PBEsol run on HfO2: monoclinic HfO2 with 3 O added, in charge state −2, structure e757fa finished: energy referenced to the starting point = -0.09 eV
PBEsol run on Si: silicon with 2 C and 1 O added, and 1 Si removed, structure 614d0f finished: energy referenced to the starting point = 0.31 eV